First-principles data

Task: estimate the DFT (r2SCAN) result for a (001)-oriented surface of MnLaSi2 [Cmcm, orthorhombic] (4.0 Å thin film).
Answer: theoretical E_gap 0.00 eV

Q: What does DFT-LDA give for a (100)-oriented surface of LiFeAs (lithium iron arsenide) [P4/nmm, tetragonal] (9.3 Å thin film) (remark: doubtful)?
A: The electronic density of states near the Fermi level (within about 0.2 eV) is 0.914 states/eV per atom.

Q: What does DFT (PBEsol) give for Ga2AgLiTe4 [I-4, tetragonal]?
A: The theoretical largest eigenvalue gap in the neighborhood of the Fermi level is 1.036 eV and the theoretical E_gap (HOMO-LUMO) is 1.036 eV.

Task: estimate the DFT (PBEsol) result for a (100)-oriented surface of Zr5C2N3 [C2/m, monoclinic] (14.6 Å thin film).
Answer: theoretical E_gap 0.00 eV